DFT results

At the r²SCAN+rVV10 level, Pca2₁ Hf₀.₅Zr₀.₅O₂ with Y on 6.25% and Ta on 6.25% of the cation sites (zero pressure, one Hf₁₄Zr₁₄Y₂Ta₂O₆₄ SQS) shows an orientationally averaged static dielectric constant, clamped cell of 23.4, an εaa(0) at fixed strain, a being the long axis of 20.5, a b-axis static k value at fixed strain of 25.6 and a clamped static relative permittivity along the polar axis c of 24.2.
According to LAK on r²SCAN geometries, an In atom (neighbours O at 2.03, 2.08 and 2.13 Å; nearest metal Zn at 2.66 Å; 3.22 Å from the defect) with the most spin in its sphere at an O vacancy holding one H (charge 0; as H on metal; the missing O was bonded to 3 Zn; nearest metals Zn at 1.6 Å, Zn at 1.7 Å, Zn at 2.8 Å, Zn at 3.1 Å and In at 3.2 Å) in amorphous oxide of In and Zn in the atomic ratio 1:2 (remark: not checked against measurements; a learned potential made the glass; the isotropic part lacks core polarization; this form is never the stable one in HSE06) has an a_iso(¹¹⁵In) of 1801 MHz, a principal hyperfine parameter Aii of ¹¹⁵In (smallest in magnitude) of 1700 MHz, a ¹¹⁵In hyperfine interaction along the principal axis of second-strongest coupling of 1701 MHz and a principal value of A(¹¹⁵In) with the largest magnitude of 2001 MHz.
According to r²SCAN+rVV10, a Ta atom (bonded to 5 N, and to 2 Ru of the surface) of intact adsorbed Ta(NMe2)5 on bare (0001)-oriented ruthenium surface (at a coverage of 0.99/nm²) (remark: at best metastable, as a reacted form is lower) has a d_min(Ta–N) of 2.08 Å, a maximum Ta–N bond length of 2.32 Å, a shortest Ta–Ru bond length to the surface of 2.73 Å, a length of the longest bond from tantalum to surface ruthenium of 2.87 Å and a vertical offset Δz from the highest non-H atom of the pre-adsorption surface of 2.5 Å.
According to r²SCAN+rVV10, the reaction Si-H* + ZrCp(NMe2)3 → Si-Zr(C5H5)(NMe2)2* + HNMe2 (ligand exchange on a hydrogen-ended surface) on Si(100)-(2×1), with one H on each dimer atom (1.18 nm² cell) (remark: not checked against measurements; a lower path may exist) has an activation energy from the adsorbed state of 0.54 eV, a transition-state energy relative to the separated reactants of -0.13 eV, a reverse barrier from the adsorbed products of 0.51 eV and an overall reaction barrier, maximum energy rise from any state to a subsequent state, including product desorption of 0.54 eV.